* Br3Cs5FH in #8: HSE06 hybrid DFT theoretical band gap 4.00 eV